Simulation summary

Nb6O (C2/m) was studied in r2SCAN, where its G equals 64 GPa and its modulus of elasticity equals 174 GPa.
tetragonal Ra2Nb4O7 (I4/mmm, no. 139) was studied in r2SCAN, where its G equals 78 GPa and its modulus of elasticity equals 200 GPa.
monoclinic Ti9GeS16 (C2/m, no. 12) was studied in r2SCAN, where its G equals 40 GPa and its modulus of elasticity equals 97 GPa.
CdIn10SnTe12Se6 (P1) was studied in r2SCAN+rVV10, where its G equals 12 GPa and its modulus of elasticity equals 31 GPa.
Within r2SCAN, cubic LaAcAl2O6 (Fm-3m, no. 225) is found to have a G of 139 GPa and a modulus of elasticity of 341 GPa.
tetragonal CdInF3 (P4/nmm, no. 129) was studied in r2SCAN+rVV10, where its G equals 26 GPa and its modulus of elasticity equals 68 GPa.
TcCu49Ge6 (Pm) was studied in r2SCAN, where its G equals 49 GPa and its modulus of elasticity equals 133 GPa.
orthorhombic LaCoAl2 (Cmcm, no. 63) was studied in PBEsol, where its G equals 47 GPa and its modulus of elasticity equals 118 GPa.
KNbS2 (P63/mmc) was studied in r2SCAN, where its G equals 49 GPa and its modulus of elasticity equals 121 GPa.
hexagonal W2Mo2C3 (P63/mmc, no. 194) was studied in r2SCAN, where its G equals 158 GPa and its modulus of elasticity equals 410 GPa.
Within r2SCAN, monoclinic lithium indium oxide (C2/m, no. 12) is found to have a G of 65 GPa and a modulus of elasticity of 165 GPa.
hexagonal Ba3InN3 (P63/m, no. 176) was studied in r2SCAN, where its G equals 27 GPa and its modulus of elasticity equals 69 GPa.
Within r2SCAN+rVV10, trigonal Ga2AlS4 (P-3m1, no. 164) is found to have a G of 23 GPa and a modulus of elasticity of 58 GPa.
Within r2SCAN, tetragonal ordered Ta0.5Nb0.5C (I41/amd, no. 141) is found to have a G of 222 GPa and a modulus of elasticity of 542 GPa.
Within r2SCAN+rVV10, orthorhombic NaRaBiTe3 (Cmcm, no. 63) is found to have a G of 17 GPa and a modulus of elasticity of 43 GPa.
cubic ScZr6TaC8 (Fm-3m, no. 225) was studied in r2SCAN, where its G equals 175 GPa and its modulus of elasticity equals 421 GPa.